Simulation summary

| compound | space group | system | theory | remark | energy of formation [eV] |
|---|---|---|---|---|---|
| Y2CeH9 | P-3m1 | neutral Y vacancy, 36-atom cell, from the pure elements | PBEsol | - | 3.34 |
| ordered BiSbSe₁.₅Te₁.₅ | Cm, #8 | neutral Se vacancy (V(Se)) (site 2 of 3), 30-atom cell, from the pure elements | MACE-MPA-0+D3(BJ) (machine-learned potential) | - | 2.04 |
| ZnS | Cm | neutral S interstitial, 30-atom cell, Zn-rich | PET-MAD-S 1.6+D3(BJ) (machine-learned potential) | - | 4.41 |
| Zr3Si3N8 | R3 | neutral Cu interstitial, 28-atom cell, from the pure elements | MACE-MPA-0 (machine-learned potential) | - | 1.58 |
| AlGaP2 | P-4m2 | neutral Al-on-Ga antisite, 32-atom cell, from the pure elements | PBE | doubtful: it includes the strain energy of another functional's geometry | -0.44 |
| silicon dioxide | P3₁21, #152 | neutral Si vacancy (V(Si)), 27-atom cell, Si-rich | PET-OMat-S (machine-learned potential) | - | 15.95 |
| AuCuAl₄ | I422, #97 | neutral Cu-on-Au antisite (Cu(Au)), 24-atom cell, from the pure elements | SevenNet-0 (machine-learned potential) | - | 0.33 |
| Si2GeC | P1 | neutral C-on-Si antisite (site 4 of 6), 36-atom cell, from the pure elements | MACE-MPA-0 (machine-learned potential) | - | 2.47 |
| B₃As₂Sb | P3m1, #156 | neutral As vacancy (V(As)) (site 1 of 2), 24-atom cell, from the pure elements | r2SCAN+rVV10 | doubtful: it includes the strain energy of another functional's geometry | 4.65 |
| Hf₅Ga₃ | P6₃/mcm, #193 | neutral Hf vacancy (V(Hf)) (15-fold site), 32-atom cell, Ga-rich | PBE | doubtful: it includes the strain energy of another functional's geometry | 2.76 |
| ordered Ta₀.₂₅Nb₀.₇₅Sb | Pmm2, #25 | neutral Ta vacancy (V(Ta)), 32-atom cell, from the pure elements | PBEsol | doubtful: it includes the strain energy of another functional's geometry | 1.36 |
| ordered Hg₀.₅Zn₀.₅Se₀.₅Te₀.₅ | P3m1, #156 | neutral Hg interstitial (Hgᵢ), 36-atom cell, from the pure elements | r2SCAN | - | 1.67 |
| ScAlN2 | P-4m2 | neutral Al vacancy, 32-atom cell, from the pure elements | PBE | - | 8.42 |
| MoSSe | P6̄m2, #187 | neutral Mo-on-Se antisite (Mo(Se)), 24-atom cell, from the pure elements | r2SCAN+rVV10 | - | 4.75 |
| InGaO₃ | R3c, #161 | neutral Ga vacancy (V(Ga)), 40-atom cell, from the pure elements | LDA | - | 9.81 |
| InGaAlAs₃ | Imm2, #44 | neutral As vacancy (V(As)) (next to 2 Al and 2 Ga), 30-atom cell, from the pure elements | PBE+D3 | doubtful: it includes the strain energy of another functional's geometry | 3.62 |
| ordered Mg₀.₅Zn₀.₅O | Pmn2₁, #31 | neutral Mg vacancy (V(Mg)), under +0.8% of biaxial strain in the (001) plane ({0001} on the underlying hexagonal axes), 32-atom cell, from the pure elements | PBEsol | doubtful: it includes the strain energy of another functional's geometry | 8.32 |
| TiMo₂Si₆ | C222, #21 | neutral Mo vacancy (V(Mo)), 36-atom cell, from the pure elements | PET-OMAD-S (machine-learned potential) | - | 3.40 |
| ordered In₀.₇₅Al₀.₂₅P₀.₇₅Sb₀.₂₅ | R3m, #160 | neutral Al vacancy (V(Al)), 32-atom cell, from the pure elements | MACE-MPA-0+D3(BJ) (machine-learned potential) | - | 3.23 |
| germanium(IV) sulfide | I4̄2d, #122 | neutral Ge vacancy (V(Ge)), 24-atom cell, Ge-rich | PBE | - | 3.19 |
| CdI2-type ferrous iodide | - | neutral Fe vacancy (V(Fe)), 24-atom cell, I-rich | rev-vdW-DF2 | - | -1.17 |
| Mg2ZnO3 | P21/m | neutral O vacancy (next to 3 Mg and 3 Zn), 24-atom cell, from the pure elements | MACE-MPA-0 (machine-learned potential) | - | 5.47 |
| K4Na2Al2As3P | P1 | neutral Na vacancy, 24-atom cell, from the pure elements | PET-OMat-S (machine-learned potential) | - | 1.17 |
| Bi₂SbTe₃ | P3m1, #156 | neutral Sb-on-Bi antisite (Sb(Bi)) (site 4 of 4), 36-atom cell, from the pure elements | PBE+D3 | doubtful: it includes the strain energy of another functional's geometry | 0.00 |
| ordered ScIn₀.₅Ga₀.₅O₃ | R3, #146 | neutral Ga vacancy (V(Ga)), 40-atom cell, from the pure elements | MACE-MPA-0 (machine-learned potential) | - | 7.80 |
| B2 AuZn | Pm3̄m, #221 | neutral B at an interstitial site (Bᵢ), 32-atom cell, Au-rich | r2SCAN | doubtful: it includes the strain energy of another functional's geometry | 2.48 |
| hexagonal Na3Bi | P63/mmc | neutral Bi vacancy, 24-atom cell, Bi-rich | PET-OMat-S+D3(BJ) (machine-learned potential) | - | 1.47 |
| bismuth oxyselenide | I4/mmm, #139 | neutral Se vacancy (V(Se)), 25-atom cell, from the pure elements | PBE | - | 2.49 |
| AgTa₂Sb₃ | P4̄m2, #115 | neutral Sb vacancy (V(Sb)) (8-fold site), 24-atom cell, from the pure elements | PBE | doubtful: it includes the strain energy of another functional's geometry | 2.02 |
| Al₃As₂Sb | I4̄m2, #119 | neutral Al vacancy (V(Al)) (next to 4 As), 54-atom cell, from the pure elements | SevenNet-l3i5 (machine-learned potential) | - | 1.83 |
| Ba₃ZrRu₂O₉ | P6₃/mmc, #194 | neutral Ru vacancy (V(Ru)), 30-atom cell, from the pure elements | PW91 | doubtful: it includes the strain energy of another functional's geometry | 4.26 |
| calcite CaCO3 | R-3c | neutral C vacancy, 40-atom cell, from the pure elements | r2SCAN | - | 10.18 |